Zr-Pt-Ni-Zn compound Zr$_{3}$PtNi$_{2}$Zn$_{3}$ (P$\bar{6}$2m, no. 189), (10$\bar{1}$0) facet, 12.0 Å film / HISS / work function Φ 3.83 eV
In$_{4}$Al$_{3}$P$_{2}$As$_{5}$ (P1, no. 1), point defect Sn$_\text{As}$ (site 2 of 5), 1 in 10 / r2SCAN meta-GGA / lattice parameter along the a axis 4.108 Å / cell parameter along the b axis 7.206 Å / unit cell dimension c 12.66 Å / average of the 4 shortest interatomic distances from the doping site 2.717 Å / relative change in volume per atom 1.677 %
ordered Hg$_{0.75}$Cd$_{0.25}$Se$_{0.375}$S$_{0.125}$Te$_{0.5}$ (Pm, no. 6) / TM (remark: doubtful: it includes the strain energy of another functional's geometry) / E$_{f}$ -0.17 eV per atom
Ir-Al compound IrAl$_{2}$ (P$\bar{6}$2m, no. 189) / DFT (PBEsol) / stiffness matrix element C33 277.1 GPa / stiffness matrix element C44 68.71 GPa / ν$_{H}$ 0.308 / longitudinal wave speed c$_{L}$ in a polycrystal 5.542 km s⁻¹ / S-wave velocity of the polycrystalline material 2.916 km s⁻¹ / θ$_{D}$ from the mean sound velocity 399.1 K
Cu$_{3}$SbTe$_{2}$Se$_{2}$ (C2, no. 5) / HSE06 hybrid DFT / theoretical band gap 0.00 eV
cubic magnesium hexafluorozirconate, vanadium at the Zr position, 1 in 4 / DFT (PBEsol) / net μ$_{spin}$ per cell 1 Bohr magnetons / largest local spin magnetic moment μ$_{spin}$ 0.836 Bohr magnetons
Sr$_{2}$Fe$_{2}$OS$_{2}$F$_{2}$ (I4/mmm, no. 139), point defect Vac$_\text{O}^{0}$, 36-atom cell / r2SCAN meta-GGA / electronic DOS in a window of about ±0.4 eV centered on the Fermi energy 0.198 states/eV per atom / spin polarization around the Fermi energy -77.62 % / largest local spin magnetic moment μ$_{spin}$ 3.498 Bohr magnetons
GaAlS2Se (Cm), Pb substituting for Al, 1 in 6 / r2SCAN+rVV10 / net μ$_{spin}$ per cell 1 Bohr magnetons / largest local spin magnetic moment μ$_{spin}$ 0.223 Bohr magnetons